* rhombohedral Zr3V2CN4 (R-3m): PET-OMat-S (machine-learned potential) formation energy -1.34 eV/atom
* TiMoSeTe3 (P3m1): PET-OMat-S (machine-learned potential) (remark: doubtful: it includes the strain energy of another functional's geometry) formation energy -0.54 eV/atom
* AgSbS2 (Pmmm): PW91 (remark: doubtful: it includes the strain energy of another functional's geometry) formation energy -0.02 eV/atom [experimental value: AgSbS2 (phase not stated): formation enthalpy = -103 kJ/mol, or -0.267 eV/atom (298 K, EMF)]
* Se5O (C2): MACE-MPA-0+D3(BJ) (machine-learned potential) formation energy -0.08 eV/atom
* Ga8P2As3Sb3 (P3m1): r2SCAN meta-GGA (remark: doubtful: it includes the strain energy of another functional's geometry) formation energy -0.32 eV/atom
* Ni2P2S3Se3 (R3): r2SCAN meta-GGA (remark: doubtful: it includes the strain energy of another functional's geometry) formation energy -0.34 eV/atom
* tetragonal ordered Si0.5Sn0.5 (I-4m2): DFT (PBEsol) formation energy 0.27 eV/atom
* CuCr2S4 (Fd-3m): DFT (PBE) formation energy -0.64 eV/atom
* trigonal Ge2Ga2O5 (P-3m1): r2SCAN meta-GGA (remark: doubtful: it includes the strain energy of another functional's geometry) formation energy -1.21 eV/atom
* orthorhombic IrNiCuAl3 (Cmcm): SevenNet-0 (machine-learned potential) formation energy -0.56 eV/atom
* trigonal MoSiC2 (P3m1): DFT (PBEsol) formation energy 0.17 eV/atom
* orthorhombic Li2NbSe2 (Fmm2): SevenNet-0 (machine-learned potential) formation energy -0.72 eV/atom
* trigonal W3VS7Se (P3m1): DFT (PBEsol) (remark: doubtful: it includes the strain energy of another functional's geometry) formation energy -0.89 eV/atom
* Ge3Sn (P63mc): PET-OMat-S (machine-learned potential) formation energy 0.05 eV/atom
* cubic Cs2RbGdCl6 (Fm-3m): PBE+U formation energy -2.53 eV/atom
* T-lanthanum cuprate (I4/mmm): DFT (PBE) (remark: doubtful: it includes the strain energy of another functional's geometry) formation energy -2.69 eV/atom
* trigonal ScGe2SbS5 (P3m1): r2SCAN meta-GGA (remark: doubtful: it includes the strain energy of another functional's geometry) formation energy -0.73 eV/atom
* orthorhombic Na2OsCl3Br3 (Fmm2): DFT (PBEsol) formation energy -0.95 eV/atom
* Lu2ScAlO6 (R-3), R-3 order with 64% unlike pairs: MACE-MPA-0 (machine-learned potential) formation energy -3.53 eV/atom
* SnZn3O4 (Cm): DFT-LDA (remark: doubtful: it includes the strain energy of another functional's geometry) formation energy -1.41 eV/atom
* trigonal ordered ZnS0.5Se0.5 (P3m1): DFT (PBEsol) formation energy -0.73 eV/atom
* trigonal VGe2Sb (P3m1): PET-OMAD-S (machine-learned potential) (remark: doubtful: it includes the strain energy of another functional's geometry) formation energy 0.31 eV/atom
* trigonal ordered Sc0.5Al0.5BN2 (P3m1): PET-OMat-S (machine-learned potential) (remark: doubtful: it includes the strain energy of another functional's geometry) formation energy -0.38 eV/atom
* GaInO3 (R-3): DFT (PBE) formation energy -1.67 eV/atom